| Compound | Symmetry | Functional | Sc spin moment [μ_B] | Fe spin moment [μ_B] |
|---|---|---|---|---|
| hexagonal Laves phase Fe2Sc | P63/mmc, #194 | LAK | 0.83 | 2.87 |